Calculated properties

Calculations on BaHo₄Si₅O₁₇ in #11 with r2SCAN yield an energy separation between the two highest valence bands of 0.00 eV. Calculations on FeAlO3 in Pnma with r2SCAN+U yield a m*_DOS (electrons) of 19 m0, an effective conduction band density of states (300 K) of 2e+21 cm^-3, a ΔE to next CB (same spin) of 0.03 eV, a mh* of 4.4 m0, a mh* (DOS) of 5.6 m0 and a VB effective density of states at room temperature of 3.4e+20 cm^-3. Calculations on NdB₂C₂ in #127 with r2SCAN (remark: metallic, and in good metals electrons carry most of the heat) yield an electronic part of the thermal conductivity at room temperature derived from the electrical resistivity via the W–F law of 46 W/m-K, a ratio of bulk to shear moduli (K/G) of 1.38, a longitudinal elastic wave velocity (vl) of 7.84 km s⁻¹, a shear wave velocity of 4.76 km s⁻¹, an average acoustic velocity of 5.26 km s⁻¹, a ΘD of 702 K and a minimum lattice thermal conductivity of 1.9 W/m-K. Calculations on ScNiRhSn in #216 with r2SCAN yield a ħω_p of 3.32 eV, an rms Fermi velocity ⟨v_F²⟩^(1/2) of 3.67 ×10⁵ m/s and a ρ0λ product of 17.8 ×10⁻¹⁶ Ω m². With r2SCAN+rVV10, we obtain for KTl₂RhBr₆ in #14 an E_form of -0.97 eV per atom. With r2SCAN, we obtain for Hf2ZrBi in P21/m a ħω_p of 3.12 eV, an rms Fermi velocity ⟨v_F²⟩^(1/2) of 3.24 ×10⁵ m/s, a ρ0λ product of 17.5 ×10⁻¹⁶ Ω m², a minimum plasma frequency of 2.07 eV, a maximum plasma frequency of 3.73 eV and a figure of merit ρλ along the optimal transport axis of 12.8 ×10⁻¹⁶ Ω m². With r2SCAN, we obtain for Sr3O2(AsO4) in Cmc21 a net magnetization of 0.00 μ_B/atom. Calculations on La₂CuZnAl₆ in #99 with r2SCAN yield a La 5d PDOS at EF (states/eV/La atom) of 0.31, a La 4f PDOS at EF (states/eV/La atom) of 0.062, a Cu 3d PDOS at EF (states/eV/Cu atom) of 0.040, a Zn 3d PDOS at EF (states/eV/Zn atom) of 0.008 and an Al 3p PDOS at EF (states/eV/Al atom) of 0.14. Calculations on C₁₂H₉ClN₄O₆ in #4 with r2SCAN+rVV10 shifted to the HSE06 gap yield a long-wavelength refractive index of 1.89, an ε∞ of 3.56, a RI at 589 nm of 2.00, a zero-frequency electronic birefringence Δn(0) of 0.444, a birefringence Δn at 589 nm of 0.568 and a νd of 7.9. Calculations on K₂Zn₃AlF₁₂ in #166 with r2SCAN yield a DOS(EF) of 0.10 per eV per atom. Calculations on Ti₄PdAl₅ in #123 with r2SCAN yield a 3d-projected electron count per Ti site in the occupied bands of 3.0, a centre of gravity of the occupied Ti 3d states with respect to the Fermi energy of -1.38 eV, a 4d-projected electron count per Pd site in the occupied bands of 9.4, a centre of gravity of the occupied Pd 4d states with respect to the Fermi energy of -4.15 eV, a 3p-projected electron count per Al site in the occupied bands of 2.4 and a centre of gravity of the occupied Al 3p states with respect to the Fermi energy of -3.20 eV. With r2SCAN, we obtain for CeEu4S5 in I4/mmm a μ_Ce of 1.05 μB. Calculations on Mg₆Pt in #63 with r2SCAN yield a DOS at EF with SOC of 0.36 per eV per atom and a binding energy per atom relative to free atoms (SOC included) of 2.54 eV per atom. With r2SCAN, we obtain for SrPdZrS₃ in #11 an elastic stiffness constant C44 of 39.2 GPa, an elastic stiffness constant C55 of 21.7 GPa, an elastic stiffness constant C66 of 54.1 GPa, an elastic stiffness constant C15 of -1.7 GPa, an elastic stiffness constant C25 of 4.3 GPa and an elastic stiffness constant C35 of 12.2 GPa. With r2SCAN, we obtain for Rb₂KRuF₆ in #12 a Ru–F nearest-neighbor distance of 1.98 Å, a K–F nearest-neighbor distance of 2.51 Å and a Rb–F nearest-neighbor distance of 2.84 Å. With r2SCAN shifted to the HSE06 gap, we obtain for GdTbCu₂O₂Te₂ in #99 (remark: 4f levels left out) a calculated optical absorption onset relative to Eg of 0.19 eV, an energy at which direct absorption first reaches 10 per micrometre of 3.24 eV, an α_dir(589 nm) of 0.00 per μm and a theoretical maximum power conversion efficiency of a 0.5 μm thick solar cell from direct absorption of 14.4 %. Calculations on Ni₂As in #129 with r2SCAN yield an electric field gradient (EFG) Vzz at arsenic nuclei of -7.08 ×10²¹ V/m², an asymmetry parameter of the electric field gradient at As of 0.00, a magnitude of e²qQ/h at the As site of 53.3 MHz and a highest As NQR frequency of 26.6 MHz. Calculations on MgCd3Te4 in I-42m with r2SCAN+rVV10 yield a modulus of elasticity in shear of 13.4 GPa, a Young's modulus (Y) of 36.2 GPa, a Poisson coefficient of 0.35, a density of 5.28 g/cm³, a bulk modulus under hydrostatic loading of 41.5 GPa and an elastic anisotropy (universal index) of 1.0. With r2SCAN, we obtain for B2 TbMg a 5d-projected electron count per Tb site in the occupied bands of 2.6 and a centre of gravity of the occupied Tb 5d states with respect to the Fermi energy of -1.11 eV. Calculations on Hf₂Ta₂AlC₃ in #194 with r2SCAN yield a ħω_p of 3.18 eV, an rms Fermi velocity ⟨v_F²⟩^(1/2) of 4.15 ×10⁵ m/s, a ρ0λ product of 21.6 ×10⁻¹⁶ Ω m², a minimum plasma frequency of 1.80 eV, a maximum plasma frequency of 3.68 eV and a figure of merit ρλ along the optimal transport axis of 16.2 ×10⁻¹⁶ Ω m². With r2SCAN, we obtain for LaMgCu₂Al in #119 an electric field gradient (EFG) Vzz at aluminum nuclei of -1.03 ×10²¹ V/m², an asymmetry parameter of the electric field gradient at Al of 0.00, a magnitude of e²qQ/h at the Al site of 3.66 MHz and a highest Al NQR frequency of 1.10 MHz. Calculations on C₁₄H₁₄Cl₂CuN₂O in #4 with r2SCAN+rVV10 shifted to the HSE06 gap yield an energy at which direct absorption first reaches 1 per micrometre of 3.31 eV, a calculated optical absorption onset relative to Eg of 0.00 eV, an energy at which direct absorption first reaches 10 per micrometre of 4.90 eV, an α_dir(589 nm) of 0.00 per μm and a theoretical maximum power conversion efficiency of a 0.5 μm thick solar cell from direct absorption of 1.3 %. With r2SCAN+rVV10, we obtain for Eu₂Cd₂As₃ in #12 an elastic stiffness constant C46 of -3.3 GPa. Calculations on CsHB2P2O9 in P21/c with r2SCAN yield a magnitude of e²qQ/h at the H site of 0.118 MHz and a highest H NQR frequency of 0.094 MHz.